Computed values

GaAlO3 in Cm, No. 8, -0.5% isotropic strain within the (001) plane by DFT (PBE) → m_h* (harmonic average over directions) 3.711 m_e, total energy per atom referenced to zero strain 0.664 meV per atom, average in-plane normal stress (+ tensile, − compressive) -1.741 GPa
ZnSn2GeO4 in Cm by GLLB-SC (remark: doubtful) → m_h* (harmonic average over directions) 1.306 m_e
CsSrBr3 in P1, No. 1 by DFT (PBE) (remark: doubtful) → m_h* (harmonic average over directions) 1.761 m_e
LaYSc2O6 in Cm, +2.25% uniaxial strain along [100], other dimensions held by DFT (PBEsol) → m_h* (harmonic average over directions) 2.243 m_e, total energy per atom referenced to zero strain 3.529 meV per atom, tension-positive uniaxial stress 4.108 GPa
K2PtC2 in P-3m1, +3.6% shear strain between [11-20] and [1-100] by SCAN (remark: doubtful) → m_h* (harmonic average over directions) 0.415 m_e
GaIn6P7 in R3m, No. 160, -0.8% isotropic strain within the (0001) plane by DFT (PBEsol) → m_h* (harmonic average over directions) 0.132 m_e, total energy per atom referenced to zero strain 1.413 meV per atom, average in-plane normal stress (+ tensile, − compressive) -1.159 GPa
LuAlHfO5 in Amm2, No. 38 by DFT (r2SCAN) → m_h* (harmonic average over directions) 1.846 m_e
Sc3Al2InN6 in Pmm2 by vdW-DF2 → m_h* (harmonic average over directions) 0.473 m_e
rock-salt CsF by PBE+D3(BJ) → m_h* (harmonic average over directions) 2.046 m_e
SiO2 in P6222, No. 180, +1.5% axial strain in the [1-100] direction by r2SCAN+D3(BJ) (remark: doubtful) → m_h* (harmonic average over directions) 2.448 m_e
ordered ZnZr0.5Ti0.5O3 in C2/m, No. 12 by DFT (r2SCAN) → m_h* (harmonic average over directions) 0.924 m_e
Cu2O in Pn-3m, No. 224, +2.4% isotropic strain within the (001) plane by DFT-LDA → m_h* (harmonic average over directions) 0.394 m_e, total energy per atom referenced to zero strain 1.835 meV per atom, average in-plane normal stress (+ tensile, − compressive) 1.083 GPa; vs measured: unstrained Cu2O (Pn-3m): hole mass = 0.7 m_e